Relaxed structures from a DFT study of these cases:
- interstitial B in Ni2Al3 (P-3m1)
- a neutral Al vacancy in Ni2Al3 (P-3m1); the lowest of the inequivalent Al sites
- B trapped at a vacancy of Al in Ni2Al3 (P-3m1); the lowest of the inequivalent Al sites
- a neutral Ni vacancy in Ni2Al3 (P-3m1)
- B trapped at a vacancy of Ni in Ni2Al3 (P-3m1)
- B migration by the interstitial mechanism in Ni2Al3 (P-3m1); at rest B takes a site of Ni and pushes that atom out

They can include metastable forms, forms that only their symmetry keeps from distorting, and reference structures, such as a clean host or a free molecule. Many lattices were held, and may come from another functional. Learned potentials proposed many of the starting structures, and made any amorphous part.

A supercell (54 Al, 1 B and 36 Ni atoms), relaxed in r2SCAN:
91
Lattice="-6.0015 3.465 -9.7319 -6.0015 -3.465 9.7319 0 6.93 9.7319" pbc="T T T"
Al -5.982 3.474 -4.873
Ni -8 2.308 -4.154
Ni -6.008 5.78 -4.164
Ni -4.016 2.3 -4.106
Al -8 4.605 -3.162
Al -5.986 8.092 -3.162
Al -10 1.154 -3.149
Al -6 1.154 -3.148
Al -4.132 4.697 -3.105
Al -8 2.312 -1.719
Al -3.982 2.32 -1.692
Al -6.045 5.801 -1.687
Ni -1.998 1.147 -0.686
Ni -10.002 1.155 -0.719
Ni -5.999 1.155 -0.718
Ni -8 4.624 -0.719
Ni -4.006 4.624 -0.686
Ni -6.003 8.083 -0.719
Al -9.999 3.467 0
Al -6.002 3.467 0
Al -1.998 3.465 0.038
Al -8 6.93 0.033
Al -4.002 6.931 0
Al -6.001 10.392 0
Ni -8.001 2.32 0.697
Ni -4.012 2.303 0.735
Ni -6.001 5.776 0.726
Al -9.978 1.142 1.695
Al -6.024 1.141 1.695
Al -1.999 1.151 1.727
Al -8 4.637 1.705
Al -4.002 4.622 1.727
Al -6.014 8.076 1.705
Al -8 2.361 3.127
Al -4.043 9.214 3.127
Al -4.018 2.299 3.158
Al -6.001 5.776 3.161
B -7.995 0 3.649
Ni -9.757 1.015 4.16
Ni -6.239 1.017 4.162
Ni -1.998 1.152 4.154
Ni -8 4.607 4.155
Ni -4.002 4.622 4.154
Ni -5.989 8.091 4.155
Al -1.999 3.466 4.824
Al -4.015 0.009 4.859
Al -9.999 3.446 4.858
Al -6.001 3.447 4.859
Al -8 6.93 4.876
Al -3.983 6.941 4.858
Ni -5.983 -1.165 5.625
Ni -8 2.33 5.626
Ni -3.99 2.316 5.568
Ni -9.998 5.776 5.577
Ni -6.001 5.776 5.578
Ni -1.999 5.765 5.568
Al -8 0 5.827
Al -5.866 1.233 6.627
Al -8 4.621 6.583
Al -4.012 4.628 6.57
Al -1.999 7.931 6.627
Al -6.017 -1.145 8.039
Al -8 2.29 8.04
Al -3.953 2.336 8.045
Al -1.998 5.723 8.045
Al -10.003 5.774 8.013
Al -5.998 5.774 8.013
Ni -5.992 1.159 9.046
Ni -8 4.62 9.013
Ni -3.995 4.618 9.013
Al -5.996 3.466 9.733
Al -8.001 6.93 9.701
Al -3.998 6.927 9.732
Ni -10.009 5.771 10.429
Ni -5.991 5.771 10.429
Ni -5.986 -1.163 10.467
Ni -8 2.325 10.467
Ni -3.998 2.311 10.458
Ni -1.998 5.774 10.458
Al -8 4.648 11.427
Al -3.984 4.612 11.437
Al -5.996 1.157 11.459
Al -5.981 -1.166 12.891
Al -8 2.332 12.89
Al -3.997 2.311 12.893
Al -5.954 5.749 12.859
Al -1.998 5.773 12.894
Ni -5.997 1.157 13.886
Ni -4.01 4.627 13.887
Ni -8 4.9 13.892
Al -6.015 3.476 14.591

A supercell (54 Al, 1 B and 36 Ni atoms), relaxed in r2SCAN:
91
Lattice="-6.0015 3.465 -9.7319 -6.0015 -3.465 9.7319 0 6.93 9.7319" pbc="T T T"
Al -6.001 3.465 -4.821
Ni -8.002 2.31 -4.152
Ni -4 2.31 -4.153
Ni -6.001 5.776 -4.153
Al -6.001 1.132 -3.156
Al -9.997 1.158 -3.158
Al -2.005 1.158 -3.158
Al -8.021 4.632 -3.156
Al -3.98 4.631 -3.156
Al -6.001 8.079 -3.158
Al -8.01 2.306 -1.72
Al -3.993 2.305 -1.72
Al -6.001 5.785 -1.72
Ni -6.001 1.144 -0.731
Ni -10.003 1.155 -0.73
Ni -2 1.155 -0.73
Ni -8.012 4.626 -0.731
Ni -3.991 4.626 -0.731
Ni -6.001 8.086 -0.73
Al -6.001 3.465 -0.104
Al -8.008 0.003 -0.005
Al -3.994 0.003 -0.005
Al -1.999 3.458 -0.005
Al -4.006 6.934 -0.005
Ni -7.972 2.328 0.727
Ni -4.031 2.327 0.727
Ni -6.001 5.741 0.727
Al -10.064 1.12 1.679
Al -6.001 1.068 1.684
Al -1.939 1.12 1.679
Al -8.078 4.664 1.684
Al -3.925 4.664 1.684
Al -6.001 8.156 1.679
Al -6.002 3.465 2.797
Al -8.187 2.202 3.136
Al -3.815 2.203 3.137
Al -6 5.99 3.137
Ni -6.002 1.373 4.125
Ni -7.812 4.511 4.125
Ni -4.19 4.511 4.125
Ni -10.02 1.145 4.167
Ni -1.982 1.145 4.167
Ni -6.001 8.107 4.167
Al -7.983 0.024 4.891
Al -4.02 0.025 4.892
Al -9.972 3.47 4.891
Al -2.031 3.47 4.891
Al -7.99 6.902 4.891
Al -4.012 6.902 4.891
B -6.003 3.465 5.222
Ni -6.001 -1.138 5.583
Ni -7.852 2.397 5.562
Ni -4.149 2.396 5.563
Ni -6.001 5.604 5.563
Ni -9.987 5.767 5.583
Ni -2.014 5.767 5.584
Al -6.001 1.183 6.589
Al -7.978 4.607 6.589
Al -4.024 4.607 6.589
Al -6.001 -1.135 8.015
Al -7.996 2.314 8.032
Al -4.007 2.314 8.032
Al -9.985 5.765 8.015
Al -6.001 5.768 8.032
Al -2.017 5.766 8.015
Ni -6.001 1.163 9.031
Ni -7.995 4.616 9.031
Ni -4.008 4.616 9.031
Al -4.002 -0.007 9.727
Al -6.001 3.465 9.742
Al -1.995 3.469 9.726
Ni -6.001 -1.159 10.44
Ni -10.006 5.777 10.44
Ni -1.997 5.777 10.44
Ni -7.999 2.312 10.462
Ni -4.004 2.312 10.462
Ni -6.001 5.772 10.462
Al -6.001 1.154 11.453
Al -8.003 4.621 11.453
Al -3.999 4.621 11.452
Al -6.001 -1.141 12.896
Al -8.002 2.31 12.91
Al -4 2.31 12.91
Al -9.99 5.768 12.896
Al -6.001 5.776 12.91
Al -2.013 5.768 12.896
Ni -6.001 1.153 13.892
Ni -8.003 4.621 13.892
Ni -3.999 4.621 13.892
Al -6.001 3.465 14.597
Al -6.001 3.465 19.406

A supercell (54 Al, 1 B and 36 Ni atoms), relaxed in r2SCAN:
91
Lattice="-6.0015 3.465 -9.7319 -6.0015 -3.465 9.7319 0 6.93 9.7319" pbc="T T T"
Al -5.99 3.47 -9.699
Al -5.99 3.47 -4.858
Ni -3.996 2.318 -4.158
Ni -5.989 5.773 -4.159
Ni -7.998 2.312 -4.14
Al -2.002 1.17 -3.156
Al -3.988 4.626 -3.174
Al -5.987 8.073 -3.157
Al -9.978 1.168 -3.138
Al -6.011 1.175 -3.135
Al -7.989 4.599 -3.136
Al -3.992 2.317 -1.715
Al -5.989 5.777 -1.716
Al -8.005 2.307 -1.647
Ni -9.984 1.164 -0.672
Ni -6.005 1.151 -0.701
Ni -1.985 1.152 -0.721
Ni -8.006 4.617 -0.701
Ni -3.991 4.624 -0.731
Ni -5.995 8.097 -0.721
Al -6 3.465 -0.068
Al -7.997 0.004 0.005
Al -9.994 3.464 0.008
Al -1.998 3.456 -0.003
Al -4.006 6.934 -0.003
Ni -4.013 2.307 0.721
Ni -6.008 5.764 0.72
Ni -7.927 2.35 0.999
Al -5.925 0.968 1.69
Al -1.991 1.141 1.702
Al -3.992 4.624 1.698
Al -8.123 4.781 1.69
Al -6.008 8.098 1.701
Al -9.951 1.181 1.758
Al -6.392 3.242 2.745
Al -3.917 2.27 3.169
Al -5.992 5.868 3.17
B -8.318 2.081 3.252
Ni -9.947 1.181 4.128
Ni -6.022 1.239 4.107
Ni -7.934 4.574 4.113
Ni -4.083 4.571 4.14
Ni -1.996 1.149 4.166
Ni -6.003 8.091 4.166
Al -7.987 -0.014 4.805
Al -10.001 3.481 4.799
Al -4.014 0 4.862
Al -2.003 3.469 4.879
Al -8.007 6.92 4.864
Al -3.996 6.923 4.88
Al -5.968 3.484 5.304
Ni -8.003 2.308 5.404
Ni -6.001 -1.158 5.585
Ni -3.975 2.294 5.608
Ni -10.002 5.775 5.584
Ni -6 5.805 5.61
Ni -1.993 5.777 5.583
Al -6.005 1.087 6.573
Al -8.062 4.648 6.574
Al -3.933 4.658 6.602
Al -5.992 -1.169 8.036
Al -7.991 2.314 7.985
Al -4.018 2.307 8.017
Al -10.009 5.788 8.036
Al -6.01 5.76 8.017
Al -1.969 5.791 8.025
Ni -6.009 1.153 9.01
Ni -8.006 4.612 9.01
Ni -4.002 4.618 9.017
Al -6.016 3.455 9.718
Al -1.997 3.484 9.69
Al -3.982 6.922 9.691
Ni -8.014 2.301 10.438
Ni -4.025 2.328 10.436
Ni -5.997 5.743 10.437
Ni -1.992 5.778 10.449
Ni -5.988 -1.156 10.46
Ni -9.995 5.784 10.46
Al -6.015 1.154 11.439
Al -8.008 4.605 11.439
Al -3.986 4.627 11.439
Al -6.02 -1.159 12.886
Al -8.016 2.3 12.889
Al -4.051 2.344 12.902
Al -5.997 5.711 12.902
Al -10.013 5.756 12.887
Al -1.997 5.776 12.896
Ni -6.011 1.156 13.882
Ni -8.004 4.606 13.882
Ni -3.999 4.621 13.896
Al -6.003 3.462 14.617

A supercell (54 Al, 1 B and 36 Ni atoms), relaxed in r2SCAN:
91
Lattice="-6.0015 3.465 -9.7319 -6.0015 -3.465 9.7319 0 6.93 9.7319" pbc="T T T"
Al -6 3.467 -4.863
Ni -7.988 2.312 -4.165
Ni -3.998 2.316 -4.156
Ni -6.012 5.783 -4.14
Al -5.979 1.135 -3.172
Al -2.02 1.144 -3.154
Al -8.009 4.625 -3.156
Al -4.01 4.627 -3.16
Al -6.008 8.091 -3.157
Al -7.902 2.326 -1.75
Al -4.029 2.321 -1.722
Al -6.015 5.785 -1.719
Ni -9.716 0.991 -0.881
Ni -5.979 1.157 -0.72
Ni -2.006 1.179 -0.699
Ni -7.99 4.62 -0.722
Ni -4.059 4.655 -0.727
Ni -5.994 8.076 -0.722
Al -2.13 3.542 -0.119
Al -6.005 3.467 0.018
Al -4.003 6.935 0.018
Ni -7.995 2.292 0.703
Ni -4.02 2.31 0.718
Ni -6.01 5.782 0.712
Al -5.982 1.142 1.717
Al -7.996 4.628 1.71
Al -4.01 4.627 1.71
Al -6.005 8.078 1.711
Al -9.885 1.088 1.766
Al -2.118 1.123 1.756
Al -7.975 2.329 3.158
Al -4.029 2.334 3.172
Al -0.024 2.326 3.215
Al -5.996 5.773 3.154
Ni -10.008 1.16 4.145
Ni -7.996 4.618 4.145
Ni -5.996 8.084 4.145
Ni -6.003 1.151 4.158
Ni -2.013 1.155 4.166
Ni -4.003 4.622 4.153
Al -7.99 6.925 4.848
Al -8.001 0.002 4.866
Al -4.001 0 4.864
Al -10.002 3.466 4.868
Al -6 3.466 4.869
Al -2.011 3.472 4.885
Al -4.001 6.93 4.869
Ni -5.994 -1.158 5.589
Ni -8.004 2.308 5.576
Ni -4.005 2.312 5.588
Ni -9.995 5.764 5.567
Ni -5.998 5.774 5.578
Ni -2.002 5.78 5.588
Al -9.97 8.068 6.523
Al -6.001 1.18 6.578
Al -7.972 4.613 6.56
Al -4.003 4.623 6.577
Al -6.085 -1.105 7.976
Al -8.024 2.332 8.01
Al -3.998 2.319 8.021
Al -9.965 5.683 7.982
Al -5.988 5.769 8.018
Al -2.005 5.77 8.021
Ni -6.024 1.152 9.032
Ni -7.991 4.602 9.012
Ni -3.991 4.617 9.019
Al -3.953 0.083 9.725
Al -5.997 3.467 9.712
Al -2 3.467 9.732
Al -0.047 6.848 9.726
Al -3.998 6.929 9.712
B -5.03 -1.715 9.777
Al -7.89 6.867 9.787
Ni -8.01 2.33 10.45
Ni -9.982 5.78 10.434
Ni -4.008 2.322 10.454
Ni -5.956 5.751 10.454
Ni -2.012 5.778 10.454
Ni -6.363 -0.944 10.644
Al -7.979 4.613 11.45
Al -3.992 4.617 11.449
Al -6.031 1.276 11.488
Al -8.036 2.326 12.904
Al -3.987 2.31 12.891
Al -10.005 5.744 12.89
Al -5.992 5.772 12.893
Al -1.992 5.765 12.891
Ni -6.006 1.169 13.898
Ni -7.998 4.626 13.89
Ni -3.99 4.616 13.874
Al -5.999 3.468 14.596

A supercell (54 Al, 1 B and 36 Ni atoms), relaxed in r2SCAN:
91
Lattice="-6.0015 3.465 -9.7319 -6.0015 -3.465 9.7319 0 6.93 9.7319" pbc="T T T"
Al -6.01 3.47 -4.863
Ni -8.007 2.317 -4.153
Ni -4.001 2.32 -4.151
Ni -5.997 5.774 -4.146
Al -10.009 1.16 -3.16
Al -5.997 1.167 -3.151
Al -2 1.166 -3.153
Al -8.002 4.613 -3.16
Al -4.004 4.624 -3.163
Al -5.994 8.09 -3.16
Al -8 2.32 -1.714
Al -3.996 2.329 -1.705
Al -6.003 5.778 -1.714
Ni -10.053 1.186 -0.694
Ni -6.002 1.161 -0.718
Ni -1.957 1.168 -0.701
Ni -7.991 4.63 -0.714
Ni -4.006 4.625 -0.721
Ni -6.003 8.074 -0.714
Al -8.01 0.006 -0.015
Al -4.004 0.009 0.003
Al -9.979 3.479 -0.022
Al -5.999 3.463 0.003
Al -6.001 10.372 -0.022
Ni -8.017 2.314 0.713
Ni -3.956 2.332 0.734
Ni -6.01 5.782 0.72
Al -9.962 1.134 1.703
Al -2.024 1.126 1.698
Al -6.014 1.154 1.704
Al -8.003 4.628 1.716
Al -4.072 4.662 1.701
Al -6.008 8.085 1.716
Ni -2.091 3.518 2.546
Al -7.996 2.327 3.157
Al -4.086 2.29 3.183
Al -6.017 5.785 3.169
Ni -10.028 1.171 4.116
Ni -1.985 1.216 4.106
Ni -6.013 1.157 4.156
Ni -8.011 4.625 4.16
Ni -3.985 4.612 4.156
Ni -6.01 8.092 4.16
Al -8.015 0.009 4.856
Al -3.996 0.006 4.857
Al -10.009 3.472 4.868
Al -6.011 3.474 4.875
Al -8.008 6.934 4.862
Al -4.013 6.936 4.876
Al -2.015 3.475 5.011
Ni -6.006 -1.151 5.563
Ni -8.009 2.307 5.581
Ni -4.021 2.305 5.603
Ni -10.01 5.778 5.579
Ni -6.007 5.779 5.588
Ni -2.005 5.797 5.603
Al -6.009 1.151 6.579
Al -8.009 4.612 6.58
Al -4.019 4.632 6.589
Al -6.003 -1.153 7.986
Al -8.014 2.299 8.027
Al -3.99 2.315 8.025
Al -10.009 5.771 8.018
Al -6.005 5.778 8.023
Al -1.997 5.765 8.025
Ni -5.989 1.113 9.031
Ni -8.006 4.619 9.014
Ni -4.005 4.624 9.023
Al -7.974 -0.015 9.723
Al -9.999 3.467 9.735
Al -6.01 3.465 9.736
Al -2.01 3.473 9.739
B -5.858 -1.232 10.284
Ni -10.013 5.788 10.445
Ni -6.01 5.781 10.441
Ni -7.997 2.262 10.467
Ni -4.015 2.296 10.451
Ni -1.994 5.797 10.451
Al -5.988 1.188 11.428
Al -8.007 4.634 11.436
Al -4.004 4.624 11.444
Al -5.974 -1.169 12.851
Al -4.001 2.314 12.89
Al -8.026 2.397 12.915
Al -10.013 5.764 12.889
Al -6.004 5.778 12.88
Al -2.003 5.774 12.89
Ni -6.045 1.113 13.838
Ni -8.008 4.631 13.888
Ni -4.004 4.623 13.884
Al -6.003 3.46 14.589

A supercell (54 Al, 1 B and 36 Ni atoms), relaxed in r2SCAN:
91
Lattice="-6.0015 3.465 -9.7319 -6.0015 -3.465 9.7319 0 6.93 9.7319" pbc="T T T"
Al -6.01 5.617 -6.307
Al -6 3.429 -4.775
Ni -8.014 2.302 -4.136
Ni -3.986 2.303 -4.134
Ni -5.999 5.768 -4.043
Al -6 8.084 -3.179
Al -5.997 1.172 -3.145
Al -8.008 4.609 -3.133
Al -3.991 4.61 -3.131
Al -8.022 2.305 -1.702
Al -3.966 2.31 -1.698
Al -5.998 5.758 -1.68
Ni -10.106 1.174 -0.713
Ni -5.997 1.172 -0.712
Ni -1.893 1.18 -0.705
Ni -8.015 4.619 -0.7
Ni -3.971 4.616 -0.695
Ni -6.003 8.031 -0.73
Al -6 10.249 -0.106
Al -8.025 0.032 -0.004
Al -3.975 0.031 -0.007
Al -5.995 3.463 -0.007
Al -8 6.937 0.019
Al -4.007 6.943 0.012
Ni -8.034 2.319 0.718
Ni -3.953 2.322 0.722
Ni -6 5.773 0.723
Al -10.056 1.215 1.719
Al -5.996 1.178 1.702
Al -1.954 1.191 1.722
Al -7.976 4.606 1.708
Al -4.026 4.611 1.71
Al -5.999 8.085 1.717
Al -8.001 2.302 3.156
Al -3.995 2.306 3.157
Al -9.867 5.795 3.179
Al -6.002 5.785 3.159
Al -2.148 5.809 3.185
Ni -5.999 1.159 4.14
Ni -9.991 1.127 4.181
Ni -2.011 1.125 4.178
Ni -7.994 4.614 4.154
Ni -4.009 4.615 4.156
Ni -6.001 8.083 4.161
Al -6.001 3.466 4.847
Al -7.991 -0.001 4.877
Al -4.01 -0.003 4.876
Al -10.001 3.458 4.887
Al -2.002 3.459 4.892
Al -7.993 6.935 4.889
Al -4.01 6.938 4.891
Ni -6.001 -1.166 5.517
Ni -8.003 2.311 5.577
Ni -3.998 2.31 5.577
Ni -10.007 5.766 5.57
Ni -6.001 5.777 5.58
Ni -1.995 5.766 5.572
Al -5.999 1.226 6.563
Al -7.988 4.619 6.573
Al -4.015 4.621 6.573
Al -10.005 8.057 6.555
Al -1.996 8.056 6.556
Al -6 -1.076 7.828
Al -8.028 2.308 8.015
Al -3.967 2.316 8.014
Al -10 5.756 8.001
Al -6.002 5.837 8.004
Al -2.002 5.756 8.003
Ni -8.028 4.663 8.995
Ni -3.975 4.66 8.996
Ni -5.996 1.193 9.055
Al -6.002 3.559 9.5
Al -4.022 0.008 9.711
Al -7.944 0.015 9.778
B -6.033 -1.469 9.9
Ni -3.993 2.345 10.432
Ni -8.022 2.363 10.428
Ni -10.006 5.799 10.448
Ni -6.001 5.81 10.427
Ni -1.996 5.792 10.449
Ni -5.906 -0.235 11.269
Al -7.982 4.64 11.428
Al -4.023 4.632 11.428
Al -6.02 1.984 11.548
Al -10.011 5.782 12.888
Al -6.001 5.797 12.858
Al -1.992 5.771 12.889
Ni -6.002 1.127 13.795
Ni -8.013 4.634 13.872
Ni -3.992 4.629 13.871
Al -6.002 3.445 14.524

A supercell (54 Al, 1 B and 36 Ni atoms), relaxed in r2SCAN:
91
Lattice="-6.0015 3.465 -9.7319 -6.0015 -3.465 9.7319 0 6.93 9.7319" pbc="T T T"
Al -6 3.456 -4.862
Ni -8.006 2.31 -4.153
Ni -6.003 5.776 -4.162
Ni -3.966 2.329 -4.136
Al -10.012 1.16 -3.159
Al -6.003 1.153 -3.159
Al -7.997 4.623 -3.164
Al -4.052 4.649 -3.182
Al -6.001 8.079 -3.164
Al -7.999 2.322 -1.715
Al -4.055 2.292 -1.694
Al -6.001 5.775 -1.71
Ni -10.041 1.178 -0.687
Ni -6.004 1.158 -0.718
Ni -1.964 1.21 -0.7
Ni -7.992 4.629 -0.714
Ni -3.974 4.605 -0.732
Ni -6.004 8.074 -0.713
Al -6 3.466 0.006
Al -4.002 6.928 0.006
Al -2.003 3.467 0.095
Ni -8.022 2.307 0.71
Ni -3.992 2.302 0.728
Ni -6.003 5.776 0.718
Al -9.963 1.132 1.714
Al -2.048 1.118 1.718
Al -6.006 1.153 1.708
Al -7.998 4.615 1.709
Al -4.012 4.626 1.712
Al -5.996 8.084 1.71
Al -7.992 2.329 3.155
Al -4.01 2.326 3.158
Al -5.997 5.772 3.158
Ni -10.03 1.171 4.108
Ni -5.994 1.161 4.138
Ni -1.982 1.167 4.123
Ni -8.001 4.624 4.151
Ni -4 4.619 4.158
Ni -6.005 8.082 4.151
Al -8.008 0.002 4.765
Al -3.998 -0.001 4.851
Al -9.993 3.468 4.87
Al -6.006 3.465 4.872
Al -2.004 3.467 4.868
Al -8.002 6.93 4.884
Al -4.004 6.933 4.872
Ni -6.034 -1.137 5.583
Ni -8.001 2.268 5.596
Ni -3.998 2.307 5.582
Ni -10.005 5.778 5.579
Ni -6.003 5.775 5.579
Ni -1.996 5.773 5.582
Al -5.947 1.173 6.561
Al -8.001 4.622 6.573
Al -4.002 4.62 6.58
Al -1.989 8.03 6.56
Ni -7.997 -0.003 7.315
Al -5.954 -1.182 8.036
Al -3.986 2.308 8.025
Al -8.014 2.365 8.038
Al -10.011 5.766 8.017
Al -6.002 5.775 8.018
Al -1.991 5.764 8.025
Ni -6.029 1.096 9.033
Ni -8.006 4.62 9.014
Ni -3.994 4.616 9.019
Al -3.993 0.012 9.72
Al -5.998 3.466 9.723
Al -2.002 3.466 9.729
Al -8.002 6.93 9.724
Al -4 6.926 9.723
Al -0.006 6.919 9.72
Ni -4.007 2.298 10.45
Ni -10.01 5.794 10.442
Ni -6.005 5.777 10.442
Ni -1.992 5.787 10.45
B -5.987 -1.165 10.453
Ni -7.991 2.306 10.46
Al -8.002 4.625 11.44
Al -4.007 4.624 11.44
Al -5.993 1.216 11.451
Al -6.005 -1.153 12.853
Al -8.021 2.309 12.89
Al -3.987 2.312 12.891
Al -10.015 5.756 12.887
Al -5.995 5.771 12.881
Al -1.996 5.762 12.891
Ni -6.003 1.132 13.855
Ni -8.004 4.609 13.87
Ni -3.998 4.618 13.88
Al -5.999 3.462 14.582

A supercell (53 Al, 1 B and 36 Ni atoms), relaxed in r2SCAN:
90
Lattice="-6.0015 3.465 -9.7319 -6.0015 -3.465 9.7319 0 6.93 9.7319" pbc="T T T"
Al -6.001 3.464 -4.84
Ni -8.008 2.305 -4.134
Ni -3.994 2.305 -4.134
Ni -6.001 5.781 -4.135
Al -1.992 1.149 -3.164
Al -10.011 1.151 -3.165
Al -5.999 8.093 -3.164
Al -6.001 1.155 -3.141
Al -8 4.618 -3.14
Al -4.001 4.619 -3.14
Al -8.031 2.291 -1.698
Al -3.971 2.292 -1.699
Al -6.001 5.808 -1.698
Ni -10.147 1.071 -0.692
Ni -1.855 1.071 -0.69
Ni -6.001 1.151 -0.708
Ni -8.004 4.62 -0.708
Ni -3.998 4.62 -0.708
Ni -5.999 8.246 -0.691
Al -8.037 -0.001 0.003
Al -1.983 3.434 0.002
Al -6.001 3.464 -0.012
Al -4.017 6.959 0.001
B -6.001 10.392 0.004
Ni -8.012 2.303 0.717
Ni -3.99 2.302 0.716
Ni -6.001 5.785 0.717
Al -6 1.149 1.709
Al -1.992 1.147 1.733
Al -10.014 1.15 1.733
Al -8.005 4.621 1.709
Al -3.997 4.621 1.71
Al -6.002 8.096 1.731
Al -8.003 2.308 3.156
Al -3.998 2.308 3.156
Al -6.001 5.778 3.156
Ni -6.001 1.156 4.148
Ni -8 4.618 4.148
Ni -4.002 4.618 4.148
Ni -10.006 1.152 4.168
Ni -1.996 1.152 4.167
Ni -6.001 8.089 4.167
Al -8.001 -0.001 4.866
Al -4 0 4.865
Al -10.002 3.464 4.865
Al -6.001 3.464 4.866
Al -2 3.464 4.867
Al -8.001 6.929 4.866
Al -4 6.929 4.866
Ni -6.001 -1.161 5.564
Ni -8 2.31 5.584
Ni -4.002 2.31 5.584
Ni -10.006 5.777 5.564
Ni -6.001 5.772 5.584
Ni -1.995 5.777 5.564
Al -6 1.152 6.575
Al -8.004 4.62 6.576
Al -3.997 4.622 6.576
Al -6.004 -1.166 7.998
Al -8.005 2.307 8.022
Al -3.996 2.307 8.022
Al -10.01 5.783 7.999
Al -6.002 5.778 8.022
Al -1.984 5.781 8
Ni -6.001 1.141 9.015
Ni -8.012 4.625 9.016
Ni -3.991 4.624 9.015
Al -4.019 -0.032 9.731
Al -6.001 3.464 9.743
Al -1.982 3.496 9.731
Al -3.964 6.928 9.729
Ni -6.002 -1.323 10.423
Ni -8.003 2.308 10.44
Ni -3.998 2.308 10.44
Ni -6.001 5.776 10.44
Ni -10.146 5.857 10.422
Ni -1.853 5.859 10.422
Al -6 1.121 11.43
Al -8.029 4.635 11.43
Al -3.97 4.637 11.429
Al -6.002 -1.165 12.896
Al -8 2.309 12.873
Al -4.001 2.31 12.872
Al -10.009 5.778 12.896
Al -6.001 5.773 12.872
Al -1.991 5.779 12.896
Ni -6.001 1.147 13.866
Ni -8.007 4.622 13.866
Ni -3.994 4.623 13.865
Al -6.001 3.464 14.572

A supercell (54 Al, 1 B and 35 Ni atoms), relaxed in r2SCAN:
90
Lattice="-6.0015 3.465 -9.7319 -6.0015 -3.465 9.7319 0 6.93 9.7319" pbc="T T T"
Al -6.017 3.473 -4.876
Ni -7.986 2.309 -4.153
B -4.003 2.309 -4.221
Ni -5.993 5.761 -4.153
Al -10.004 1.152 -3.159
Al -8.008 4.623 -3.155
Al -6 8.086 -3.159
Al -6.058 1.122 -3.147
Al -1.946 1.123 -3.148
Al -4.002 4.683 -3.148
Al -8.019 2.324 -1.708
Al -4.002 2.309 -1.745
Al -6.022 5.782 -1.708
Ni -10.004 1.155 -0.715
Ni -5.983 1.166 -0.749
Ni -2.021 1.166 -0.749
Ni -8.005 4.621 -0.711
Ni -4.002 4.597 -0.749
Ni -6.003 8.085 -0.715
Al -10.004 3.465 0.007
Al -6.007 3.467 0.003
Al -8.003 6.93 0.007
Ni -8.003 2.305 0.715
Ni -4.002 2.31 0.703
Ni -5.998 5.777 0.715
Al -10.004 1.146 1.711
Al -5.998 1.158 1.698
Al -2.006 1.158 1.699
Al -8.002 4.619 1.712
Al -4.002 4.614 1.698
Al -5.995 8.089 1.712
Al -4.002 2.31 3.148
Al -7.991 2.305 3.153
Al -5.992 5.767 3.153
Ni -5.993 1.161 4.148
Ni -2.011 1.16 4.148
Ni -7.999 4.618 4.148
Ni -4.002 4.608 4.148
Ni -10.004 1.095 4.186
Ni -5.949 8.114 4.188
Al -7.989 0.008 4.855
Al -4.002 -0.003 4.87
Al -10.003 3.465 4.851
Al -6.005 3.466 4.871
Al -1.999 3.466 4.87
Al -8.003 6.93 4.85
Al -4.002 6.912 4.856
Ni -6.019 -1.156 5.579
Ni -8.012 2.296 5.579
Ni -4.002 2.31 5.579
Ni -10.003 5.775 5.578
Ni -5.995 5.79 5.579
Ni -2.009 5.79 5.579
Al -5.998 1.158 6.577
Al -8.005 4.621 6.574
Al -4.002 4.614 6.577
Al -5.987 -1.141 8.023
Al -7.983 2.316 8.024
Al -4.002 2.31 8.024
Al -10.004 5.775 8.015
Al -5.998 5.754 8.024
Al -2.006 5.755 8.024
Ni -6.001 1.156 9.021
Ni -8.003 4.62 9.017
Ni -4.002 4.618 9.021
Al -7.999 0.002 9.735
Al -10.004 3.459 9.716
Al -6.002 3.465 9.74
Al -7.998 6.933 9.716
Al -4.002 6.925 9.736
Ni -6.003 -1.16 10.447
Ni -8.008 2.311 10.447
Ni -4.002 2.31 10.449
Ni -10.004 5.775 10.433
Ni -6.006 5.778 10.448
Ni -1.997 5.778 10.447
Al -6.004 1.154 11.444
Al -8.011 4.625 11.443
Al -4.001 4.621 11.445
Al -6.014 -1.16 12.885
Al -8.014 2.302 12.885
Al -4.002 2.309 12.884
Al -10.003 5.775 12.867
Al -6.001 5.788 12.885
Al -2.003 5.787 12.885
Ni -6.006 1.153 13.879
Ni -8.055 4.65 13.919
Ni -4.002 4.624 13.879
Al -6.002 3.465 14.582
Al -6.008 3.468 19.449
